[r2SCAN meta-GGA] intermetallic Dy4CoCu3 (space group Pmm2, no. 25) (remark: 4f moments left out; the magnetic order is undecided): largest local moment = 1.23 μB, saturation magnetic polarisation J_s = 0.00 T, unsigned degree of spin polarisation at E_F = 0.00 %, energy change from FM to the most stable non-FM ordering = -3 meV per magnetic atom
[r²SCAN+U+rVV10] Li4Co3Ti3Sb2O16 (space group Cm, no. 8): modulus of rigidity (G) = 69 GPa, E = 178 GPa
[r²SCAN, from the Fermi surface] InSn4Bi (space group C2/m): average plasma frequency = 8.44 eV
[r²SCAN's bands fitted to HSE06's (with spin-orbit coupling)] mercury cadmium telluride HgCd2Te3 (space group Cmc2_1, no. 36): SOC-included HSE06 gap of the input bands = 0.76 eV
[HSE06+D3] yttrium silver sulfide YAgS2 (space group R3m, no. 160): total (electronic + ionic) dielectric constant = 16.8
[r²SCAN+rVV10] copper magnesium indium selenide CuMg2InSe4 (space group Cm, no. 8): formation energy from the elements = -0.96 eV per atom
[r2SCAN meta-GGA] PrAsTe (space group Pnma, no. 62) (remark: 4f moments left out): net magnetization = 0.00 Bohr magnetons per atom
[an optimally tuned hybrid (PBE-based)] Ag2AlBSe4 (space group I-4): tuned short-range exact-exchange mixing parameter = 32.7 %, spread Ω of the Wannier function used in the optimal tuning = 2.50 Å²
[r2SCAN meta-GGA] strontium lanthanum iron oxide Sr2LaFe2O7 (space group Cmme, no. 67): modulus of rigidity (G) = 76 GPa, E = 194 GPa
[r²SCAN+DMFT at 600 K with J = 1.2 eV and a fixed double counting, paramagnetic, with an assumed rate for phonons] TiMn (space group Pm-3m), j: 1.2, double counting: fixed, bands: r2scan, kelvin: 600 (remark: with mostly assumed scattering): electrical resistivity ρ of the paramagnetic phase at 600 K from DMFT = 41 μΩ cm
[r2SCAN meta-GGA] wurtzite indium phosphide (space group P6_3mc, no. 186): largest longitudinal-mode acousto-optic figure of merit = 42.58 10⁻¹⁵ s³/kg, maximum Brillouin figure of merit n⁷p²/(ρv) = 603.2 10⁻⁹ m² s/kg, dn_avg/dP = -20.15 10⁻³ per GPa, maximum stress-optic constant C = 20.52 per TPa
[at 0 K, r²SCAN] Li4InSbO6 (space group C2, no. 5): largest clamped electro-optic coefficient = 0.86 pm/V, maximum clamped n³r/ε (ε along the applied field) = 0.33 pm/V, clamped (n³r)_max = 5.5 pm/V